Relaxed structures from a DFT study of CCHC(O)O adsorbed on Pt(111)

They can include metastable forms and reference structures, such as a clean host or a free molecule. Learned potentials proposed many of the starting structures, and made any amorphous part.

A slab (C3HO2Pt76), relaxed in rev-vdW-DF2 with the first 38 atoms held:
82
Lattice="12.1874 0 0 -6.0937 10.5546 0 0 0 25" pbc="T T F"
Pt 0 0 6
Pt 4.811 0.555 6
Pt 9.622 1.111 6
Pt 2.245 1.667 6
Pt 7.056 2.222 6
Pt -0.321 2.777 6
Pt 4.49 3.333 6
Pt 9.301 3.889 6
Pt 1.924 4.444 6
Pt 6.735 5 6
Pt -0.641 5.555 6
Pt 4.169 6.111 6
Pt -3.207 6.666 6
Pt 1.604 7.222 6
Pt 6.414 7.777 6
Pt -0.962 8.333 6
Pt 3.849 8.888 6
Pt -3.528 9.444 6
Pt 1.283 9.999 6
Pt 3.207 0.37 8.283
Pt 8.018 0.926 8.283
Pt 0.641 1.481 8.283
Pt 5.452 2.037 8.283
Pt 10.263 2.592 8.283
Pt 2.886 3.148 8.283
Pt 7.697 3.703 8.283
Pt 0.321 4.259 8.283
Pt 5.132 4.814 8.283
Pt -2.245 5.37 8.283
Pt 2.566 5.925 8.283
Pt 7.377 6.481 8.283
Pt 0 7.036 8.283
Pt 4.811 7.592 8.283
Pt -2.566 8.147 8.283
Pt 2.245 8.703 8.283
Pt -5.132 9.258 8.283
Pt -0.321 9.814 8.283
Pt 4.49 10.369 8.283
Pt 1.601 0.188 10.527
Pt 11.221 1.301 10.535
Pt 3.854 1.861 10.534
Pt 1.277 2.969 10.533
Pt 3.529 4.635 10.537
Pt 0.947 5.745 10.523
Pt 3.204 7.41 10.528
Pt 0.633 8.533 10.531
Pt 5.45 9.071 10.525
Pt -1.92 9.646 10.537
Pt 2.884 10.189 10.535
Pt 6.428 0.776 10.575
Pt 8.654 2.41 10.565
Pt 6.11 3.516 10.575
Pt -1.302 4.072 10.556
Pt 8.339 5.172 10.578
Pt 5.782 6.274 10.583
Pt -1.633 6.854 10.579
Pt -4.163 7.944 10.575
Pt 0.012 0.03 12.832
Pt 4.814 0.577 12.84
Pt 9.659 1.07 12.829
Pt 2.256 1.686 12.825
Pt -0.279 2.772 12.838
Pt 4.451 3.356 12.818
Pt 1.916 4.465 12.832
Pt -0.613 5.559 12.825
Pt 4.087 6.167 12.843
Pt 1.575 7.236 12.823
Pt 6.364 7.876 12.83
Pt -0.961 8.363 12.821
Pt 3.824 8.908 12.838
Pt -3.532 9.493 12.818
Pt 1.281 10.001 12.836
Pt 9.413 3.86 12.906
Pt 6.605 5.167 12.91
Pt -3.214 6.684 12.913
Pt 7.045 2.179 12.986
C 7.758 3.75 13.967
C 7.242 4.648 14.935
O -3.324 6.528 14.948
H 6.405 4.326 15.563
C 8.126 5.673 15.627
O 8.14 5.667 16.847

A slab (C3HO2Pt76), relaxed in rev-vdW-DF2 with the first 38 atoms held:
82
Lattice="12.1874 0 0 -6.0937 10.5546 0 0 0 25" pbc="T T F"
Pt 0 0 6
Pt 4.811 0.555 6
Pt 9.622 1.111 6
Pt 2.245 1.667 6
Pt 7.056 2.222 6
Pt -0.321 2.777 6
Pt 4.49 3.333 6
Pt 9.301 3.889 6
Pt 1.924 4.444 6
Pt 6.735 5 6
Pt -0.641 5.555 6
Pt 4.169 6.111 6
Pt -3.207 6.666 6
Pt 1.604 7.222 6
Pt 6.414 7.777 6
Pt -0.962 8.333 6
Pt 3.849 8.888 6
Pt -3.528 9.444 6
Pt 1.283 9.999 6
Pt 3.207 0.37 8.283
Pt 8.018 0.926 8.283
Pt 0.641 1.481 8.283
Pt 5.452 2.037 8.283
Pt 10.263 2.592 8.283
Pt 2.886 3.148 8.283
Pt 7.697 3.703 8.283
Pt 0.321 4.259 8.283
Pt 5.132 4.814 8.283
Pt -2.245 5.37 8.283
Pt 2.566 5.925 8.283
Pt 7.377 6.481 8.283
Pt 0 7.036 8.283
Pt 4.811 7.592 8.283
Pt -2.566 8.147 8.283
Pt 2.245 8.703 8.283
Pt -5.132 9.258 8.283
Pt -0.321 9.814 8.283
Pt 4.49 10.369 8.283
Pt 1.595 0.19 10.531
Pt 11.219 1.293 10.535
Pt 3.842 1.853 10.531
Pt 1.264 2.969 10.534
Pt 6.097 3.501 10.546
Pt 3.519 4.632 10.533
Pt 0.951 5.749 10.52
Pt 5.769 6.287 10.539
Pt 3.2 7.424 10.526
Pt 0.648 8.551 10.531
Pt -1.912 9.653 10.537
Pt 2.899 10.195 10.538
Pt 6.441 0.787 10.589
Pt 8.655 2.416 10.579
Pt -1.311 4.071 10.572
Pt 8.346 5.179 10.567
Pt -1.614 6.871 10.551
Pt -4.173 7.956 10.58
Pt 5.472 9.045 10.598
Pt 0.014 0.044 12.85
Pt 4.828 0.599 12.846
Pt 9.661 1.087 12.842
Pt 2.25 1.691 12.831
Pt -0.293 2.778 12.845
Pt 4.419 3.337 12.815
Pt 1.901 4.468 12.833
Pt 6.557 5.098 12.765
Pt -0.593 5.563 12.823
Pt 4.062 6.165 12.819
Pt -3.087 6.719 12.828
Pt 1.58 7.251 12.826
Pt -0.919 8.401 12.827
Pt -3.514 9.512 12.809
Pt 6.356 7.861 12.947
Pt 3.808 8.92 12.858
Pt 1.292 10.032 12.85
Pt 7.058 2.213 13.048
Pt 9.388 3.89 12.95
C 7.73 3.84 14.02
C 7.059 4.795 14.848
O -3.383 6.462 14.916
C 7.541 6.231 14.989
O 6.653 7.146 15.075
H 6.212 4.494 15.471

A slab (C3HO2Pt76), relaxed in rev-vdW-DF2 with the first 38 atoms held:
82
Lattice="12.1874 0 0 -6.0937 10.5546 0 0 0 25" pbc="T T F"
Pt 0 0 6
Pt 4.811 0.555 6
Pt 9.622 1.111 6
Pt 2.245 1.667 6
Pt 7.056 2.222 6
Pt -0.321 2.777 6
Pt 4.49 3.333 6
Pt 9.301 3.889 6
Pt 1.924 4.444 6
Pt 6.735 5 6
Pt -0.641 5.555 6
Pt 4.169 6.111 6
Pt -3.207 6.666 6
Pt 1.604 7.222 6
Pt 6.414 7.777 6
Pt -0.962 8.333 6
Pt 3.849 8.888 6
Pt -3.528 9.444 6
Pt 1.283 9.999 6
Pt 3.207 0.37 8.283
Pt 8.018 0.926 8.283
Pt 0.641 1.481 8.283
Pt 5.452 2.037 8.283
Pt 10.263 2.592 8.283
Pt 2.886 3.148 8.283
Pt 7.697 3.703 8.283
Pt 0.321 4.259 8.283
Pt 5.132 4.814 8.283
Pt -2.245 5.37 8.283
Pt 2.566 5.925 8.283
Pt 7.377 6.481 8.283
Pt 0 7.036 8.283
Pt 4.811 7.592 8.283
Pt -2.566 8.147 8.283
Pt 2.245 8.703 8.283
Pt -5.132 9.258 8.283
Pt -0.321 9.814 8.283
Pt 4.49 10.369 8.283
Pt 1.62 0.181 10.529
Pt 11.235 1.308 10.53
Pt 3.864 1.839 10.528
Pt 8.674 2.414 10.537
Pt 1.296 2.963 10.533
Pt 6.101 3.508 10.528
Pt 3.536 4.628 10.536
Pt 8.352 5.182 10.535
Pt 5.781 6.295 10.531
Pt -4.157 7.959 10.537
Pt 5.457 9.074 10.52
Pt 6.437 0.709 10.578
Pt -1.258 4.101 10.575
Pt 0.96 5.745 10.578
Pt -1.588 6.842 10.562
Pt 3.194 7.396 10.586
Pt 0.641 8.503 10.578
Pt -1.908 9.605 10.555
Pt 2.876 10.177 10.574
Pt 0.025 0.022 12.822
Pt 4.795 0.577 12.827
Pt 9.661 1.134 12.819
Pt 2.26 1.673 12.833
Pt 7.071 2.233 12.819
Pt -0.291 2.788 12.835
Pt 4.522 3.323 12.832
Pt 9.315 3.884 12.841
Pt 1.976 4.413 12.82
Pt 6.768 4.983 12.827
Pt 4.268 6.074 12.842
Pt -3.251 6.662 12.826
Pt 6.442 7.786 12.834
Pt 3.957 8.914 12.827
Pt -3.552 9.471 12.841
Pt 1.819 7.231 12.912
Pt -1.053 8.389 12.905
Pt 1.305 9.996 12.914
Pt -0.654 5.51 12.987
C -0.002 7.107 13.97
C 1.005 7.345 14.939
O 1.268 9.815 14.95
H 1.34 6.515 15.57
C 1.146 8.693 15.629
O 1.129 8.699 16.849

A slab (C3HO2Pt76), relaxed in rev-vdW-DF2 with the first 38 atoms held:
82
Lattice="12.1874 0 0 -6.0937 10.5546 0 0 0 25" pbc="T T F"
Pt 0 0 6
Pt 4.811 0.555 6
Pt 9.622 1.111 6
Pt 2.245 1.667 6
Pt 7.056 2.222 6
Pt -0.321 2.777 6
Pt 4.49 3.333 6
Pt 9.301 3.889 6
Pt 1.924 4.444 6
Pt 6.735 5 6
Pt -0.641 5.555 6
Pt 4.169 6.111 6
Pt -3.207 6.666 6
Pt 1.604 7.222 6
Pt 6.414 7.777 6
Pt -0.962 8.333 6
Pt 3.849 8.888 6
Pt -3.528 9.444 6
Pt 1.283 9.999 6
Pt 3.207 0.37 8.283
Pt 8.018 0.926 8.283
Pt 0.641 1.481 8.283
Pt 5.452 2.037 8.283
Pt 10.263 2.592 8.283
Pt 2.886 3.148 8.283
Pt 7.697 3.703 8.283
Pt 0.321 4.259 8.283
Pt 5.132 4.814 8.283
Pt -2.245 5.37 8.283
Pt 2.566 5.925 8.283
Pt 7.377 6.481 8.283
Pt 0 7.036 8.283
Pt 4.811 7.592 8.283
Pt -2.566 8.147 8.283
Pt 2.245 8.703 8.283
Pt -5.132 9.258 8.283
Pt -0.321 9.814 8.283
Pt 4.49 10.369 8.283
Pt 1.591 0.182 10.534
Pt 11.214 1.294 10.527
Pt 1.273 2.962 10.531
Pt -1.299 4.081 10.532
Pt 3.526 4.613 10.526
Pt 8.336 5.176 10.534
Pt 0.957 5.742 10.536
Pt 5.774 6.272 10.538
Pt 3.208 7.397 10.532
Pt -4.174 7.954 10.532
Pt 5.447 9.062 10.534
Pt 2.881 10.172 10.546
Pt 6.417 0.734 10.574
Pt 3.842 1.821 10.57
Pt 8.639 2.397 10.566
Pt 6.098 3.482 10.57
Pt -1.592 6.888 10.584
Pt 0.638 8.53 10.582
Pt -1.925 9.63 10.569
Pt 9.671 1.11 12.823
Pt 2.17 1.696 12.837
Pt -0.347 2.79 12.827
Pt 4.447 3.374 12.829
Pt 9.296 3.888 12.841
Pt 1.904 4.445 12.834
Pt 6.723 4.987 12.839
Pt -0.641 5.539 12.823
Pt 4.17 6.102 12.829
Pt -3.237 6.644 12.821
Pt 1.627 7.192 12.823
Pt 6.403 7.761 12.827
Pt 3.88 8.863 12.841
Pt -3.6 9.427 12.815
Pt 6.079 10.547 12.833
Pt 4.667 0.579 12.904
Pt -0.982 8.318 12.93
Pt 1.368 9.949 12.912
Pt 7.067 2.249 13.005
C 6.442 0.658 14.017
C 5.414 0.417 14.966
O -0.935 8.502 14.963
H 5.073 1.245 15.595
C -0.833 9.621 15.648
O -0.836 9.614 16.868
